Relaxed structures from a DFT study of CH3CH(CH3)NC(CH2)NCH(CH2)CH2 adsorbed on Ni/Si-terminated NiSi(010) (axes b < a < c)

They can include metastable forms and reference structures, such as a clean host or a free molecule. Learned potentials proposed many of the starting structures, and made any amorphous part.

A slab (C8H14N2Ni60Si60), relaxed in rev-vdW-DF2 with the first 48 atoms held:
144
Lattice="15.2252 0 0 -4.7476 11.3801 0 0 0 25" pbc="T T F"
Ni 6.304 1.151 6
Ni 13.917 1.151 6
Ni 0.941 2.584 6
Ni 8.554 2.584 6
Si 3.21 2.788 6
Si 10.822 2.788 6
Si -1.292 3.429 6
Si 6.32 3.429 6
Ni 2.184 4.944 6
Ni 9.797 4.944 6
Ni 4.434 6.378 6
Ni 12.046 6.378 6
Si -0.91 6.582 6
Si 6.702 6.582 6
Si 2.2 7.222 6
Si 9.813 7.222 6
Ni -1.936 8.738 6
Ni 5.677 8.738 6
Ni 0.314 10.171 6
Ni 7.926 10.171 6
Si 2.582 10.375 6
Si 10.195 10.375 6
Si -1.92 11.015 6
Si 5.693 11.015 6
Si 4.785 0.365 7.682
Si 12.397 0.365 7.682
Si 0.283 1.005 7.682
Si 7.895 1.005 7.682
Ni 2.552 1.209 7.682
Ni 10.164 1.209 7.682
Ni 4.801 2.643 7.682
Ni 12.414 2.643 7.682
Si 0.665 4.158 7.682
Si 8.277 4.158 7.682
Si 3.775 4.798 7.682
Si 11.388 4.798 7.682
Ni -1.569 5.003 7.682
Ni 6.044 5.003 7.682
Ni 0.681 6.436 7.682
Ni 8.294 6.436 7.682
Si 4.157 7.952 7.682
Si 11.77 7.952 7.682
Si -0.345 8.592 7.682
Si 7.268 8.592 7.682
Ni 1.924 8.796 7.682
Ni 9.537 8.796 7.682
Ni -3.439 10.229 7.682
Ni 4.174 10.229 7.682
Si 10.749 2.841 9.264
Si -1.218 3.333 9.253
Si -0.988 6.665 9.261
Si 2.279 7.173 9.271
Si 2.514 10.431 9.29
Si 5.755 10.95 9.274
Ni 13.948 1.07 9.402
Ni 6.256 1.175 9.365
Ni 0.976 2.529 9.368
Ni 8.497 2.606 9.354
Si 3.235 2.749 9.384
Si 6.277 3.454 9.388
Ni 2.214 4.902 9.354
Ni 9.747 4.976 9.363
Ni 4.479 6.35 9.357
Ni 11.983 6.417 9.396
Si 6.756 6.558 9.417
Si 9.774 7.254 9.402
Ni 5.712 8.692 9.376
Ni -1.987 8.763 9.364
Ni 7.959 10.122 9.358
Ni 0.246 10.194 9.413
Si 10.227 10.33 9.388
Si -1.961 11.039 9.393
Ni 10.17 1.197 10.819
Ni 12.397 2.626 10.805
Ni -1.552 4.979 10.761
Ni 0.678 6.444 10.782
Ni 1.923 8.78 10.845
Si 11.423 4.72 10.934
Ni 4.164 10.248 10.862
Si 12.34 0.334 11.014
Si 7.918 0.975 10.976
Si 0.606 4.181 10.953
Si 4.114 7.984 10.982
Si -0.364 8.517 11.027
Si 4.802 0.388 11.139
Ni 4.763 2.67 11.138
Si 8.3 4.181 11.099
Si 3.776 4.889 11.096
Ni 6.058 4.979 11.136
Ni -3.461 10.247 11.127
Si 0.295 1.005 11.152
Ni 2.567 1.171 11.157
Ni 8.287 6.48 11.198
Si 11.819 7.968 11.2
Si 7.301 8.686 11.156
Ni 9.59 8.778 11.158
Ni 13.754 1.292 12.503
Ni 8.691 2.459 12.523
Si 2.952 3.034 12.521
Ni 9.923 4.763 12.55
Ni 1.979 5.106 12.528
Ni 12.19 6.147 12.486
Ni 0.426 10.029 12.51
Ni 6.405 1.019 12.597
Ni 0.746 2.697 12.602
Si 10.994 2.708 12.646
Si -1.404 3.603 12.625
Si -0.738 6.431 12.597
Ni 4.275 6.479 12.611
Si 6.503 6.754 12.641
Ni 5.517 8.846 12.558
Si 2.7 10.331 12.645
Si 5.642 11.155 12.616
Si 6.517 3.261 12.663
Si 2.149 7.394 12.662
Si -1.761 10.812 12.725
Si 9.985 7.04 12.767
Ni -1.812 8.504 12.783
Ni 7.77 10.258 12.792
Si 9.981 10.544 12.759
H 1.362 1.626 14.338
N 10.643 9.909 14.303
N -2.541 11.064 14.294
C -3.24 9.857 14.538
H 3.905 1.665 14.599
C 9.678 7.565 14.585
C 8.275 9.689 14.666
C -2.482 8.72 14.842
H 8.718 7.105 14.875
C 1.897 0.911 15.033
H 7.462 9.013 14.966
C 9.632 9.054 14.968
H -2.977 7.778 15.067
H 10.445 7.034 15.171
H 8.167 10.636 15.22
H -1.514 8.883 15.322
C 3.214 1.56 15.453
H -0.033 0.426 15.949
H 3.038 2.559 15.879
H 9.835 9.126 16.057
C 0.988 0.698 16.241
H 3.721 0.93 16.201
H 0.944 1.633 16.817
H -3.357 11.291 16.899

A slab (C8H14N2Ni60Si60), relaxed in rev-vdW-DF2 with the first 48 atoms held:
144
Lattice="15.2252 0 0 -4.7476 11.3801 0 0 0 25" pbc="T T F"
Ni 6.304 1.151 6
Ni 13.917 1.151 6
Ni 0.941 2.584 6
Ni 8.554 2.584 6
Si 3.21 2.788 6
Si 10.822 2.788 6
Si -1.292 3.429 6
Si 6.32 3.429 6
Ni 2.184 4.944 6
Ni 9.797 4.944 6
Ni 4.434 6.378 6
Ni 12.046 6.378 6
Si -0.91 6.582 6
Si 6.702 6.582 6
Si 2.2 7.222 6
Si 9.813 7.222 6
Ni -1.936 8.738 6
Ni 5.677 8.738 6
Ni 0.314 10.171 6
Ni 7.926 10.171 6
Si 2.582 10.375 6
Si 10.195 10.375 6
Si -1.92 11.015 6
Si 5.693 11.015 6
Si 4.785 0.365 7.682
Si 12.397 0.365 7.682
Si 0.283 1.005 7.682
Si 7.895 1.005 7.682
Ni 2.552 1.209 7.682
Ni 10.164 1.209 7.682
Ni 4.801 2.643 7.682
Ni 12.414 2.643 7.682
Si 0.665 4.158 7.682
Si 8.277 4.158 7.682
Si 3.775 4.798 7.682
Si 11.388 4.798 7.682
Ni -1.569 5.003 7.682
Ni 6.044 5.003 7.682
Ni 0.681 6.436 7.682
Ni 8.294 6.436 7.682
Si 4.157 7.952 7.682
Si 11.77 7.952 7.682
Si -0.345 8.592 7.682
Si 7.268 8.592 7.682
Ni 1.924 8.796 7.682
Ni 9.537 8.796 7.682
Ni -3.439 10.229 7.682
Ni 4.174 10.229 7.682
Ni 6.329 1.119 9.342
Si 3.141 2.865 9.27
Si 6.392 3.388 9.281
Si 6.642 6.629 9.301
Si 9.866 7.163 9.285
Si 10.127 10.419 9.274
Si -1.854 10.924 9.262
Ni 13.87 1.18 9.361
Ni 0.882 2.621 9.393
Ni 8.593 2.559 9.362
Si 10.871 2.769 9.415
Si -1.328 3.46 9.401
Ni 9.829 4.904 9.377
Ni 2.138 4.965 9.362
Ni 12.075 6.332 9.358
Ni 4.374 6.396 9.41
Si -0.883 6.538 9.384
Si 2.168 7.239 9.383
Ni -1.911 8.661 9.398
Ni 5.635 8.758 9.36
Ni 0.344 10.121 9.364
Ni 7.874 10.189 9.354
Si 2.604 10.348 9.38
Si 5.653 11.037 9.383
Ni 2.567 1.187 10.778
Ni 4.801 2.655 10.812
Ni 9.54 8.782 10.847
Ni -3.457 10.213 10.83
Si 4.741 0.401 10.944
Si 0.315 0.927 10.938
Ni 6.047 4.984 10.871
Ni 8.283 6.453 10.89
Si 8.24 4.187 10.992
Si 3.753 4.729 11.035
Si 11.717 7.92 11.02
Si 7.284 8.566 10.986
Si 12.408 0.391 11.088
Si 7.881 1.063 11.092
Ni 10.169 1.187 11.12
Ni 0.668 6.446 11.111
Si 4.175 7.983 11.123
Si -0.327 8.575 11.131
Ni 1.941 8.767 11.126
Ni 4.134 10.26 11.126
Ni 12.409 2.688 11.189
Si 0.707 4.173 11.185
Si 11.425 4.889 11.152
Ni -1.514 4.991 11.156
Ni 14.025 0.984 12.542
Ni 6.12 1.276 12.544
Ni 1.063 2.367 12.481
Ni 4.536 6.254 12.498
Ni -2.075 8.866 12.497
Ni 8.035 10.068 12.526
Ni 0.141 10.274 12.547
Si 3.351 2.648 12.603
Ni 8.41 2.659 12.598
Si 10.636 2.943 12.641
Ni 9.657 5.033 12.563
Si 9.783 7.335 12.622
Ni 5.76 8.626 12.601
Si 10.333 10.31 12.646
Si 2.361 10.575 12.592
Si -1.998 11.17 12.619
Si 6.282 3.56 12.658
Si 6.799 6.559 12.651
Si 2.355 7.038 12.687
Si 5.867 10.87 12.668
Si -1.127 3.26 12.768
Ni 2.287 4.721 12.774
Ni 11.917 6.456 12.791
Si -1.092 6.756 12.769
N 1.598 7.29 14.238
N -0.43 6.125 14.312
C 0.919 6.071 14.531
C -1.406 3.782 14.589
C 12.431 5.912 14.672
H 2.078 9.229 14.72
H 12.863 3.325 14.898
C 1.669 4.943 14.871
H 11.613 5.243 14.976
C -1.441 5.271 14.975
H 1.178 4.011 15.145
H -0.63 3.246 15.159
H 12.332 6.864 15.219
H -0.352 8.963 15.195
H 2.663 5.106 15.291
C 1.734 8.33 15.27
H 3.768 7.739 15.777
C 0.407 8.676 15.94
H -1.239 5.339 16.064
C 2.82 7.967 16.287
H 0.016 7.824 16.519
H 0.553 9.518 16.632
H 2.522 7.089 16.882
H 2.989 8.805 16.979
